Calculations on ordered AuIn0.5Ga0.5 (space group C2/m) with r²SCAN yield an Au 5d electron count per atom (filled states) of 9.6, a DOS-weighted average of E − EF over occupied Au 5d states of -4.84 eV, an In 5s electron count per atom (filled states) of 1.4, a DOS-weighted average of E − EF over occupied In 5s states of -5.09 eV, an In 5p electron count per atom (filled states) of 1.8 and a DOS-weighted average of E − EF over occupied In 5p states of -3.74 eV.
Calculations on Y2N (space group P-3m1) with r2SCAN+rVV10 yield an Y 4d electron count per atom (filled states) of 1.8, a DOS-weighted average of E − EF over occupied Y 4d states of -2.08 eV, a N 2p electron count per atom (filled states) of 4.1 and a DOS-weighted average of E − EF over occupied N 2p states of -3.79 eV.
With r²SCAN, we obtain for Pd2Ni2Ti2HfAs4 (space group Pm) a Pd 4d electron count per atom (filled states) of 9.2, a DOS-weighted average of E − EF over occupied Pd 4d states of -3.77 eV, an As 4s electron count per atom (filled states) of 1.6, a DOS-weighted average of E − EF over occupied As 4s states of -12.29 eV, an As 4p electron count per atom (filled states) of 3.8 and a DOS-weighted average of E − EF over occupied As 4p states of -4.41 eV.
With r2SCAN+rVV10, we obtain for CuBaSb (space group P63/mmc) a Sb 5p electron count per atom (filled states) of 4.7 and a DOS-weighted average of E − EF over occupied Sb 5p states of -2.59 eV.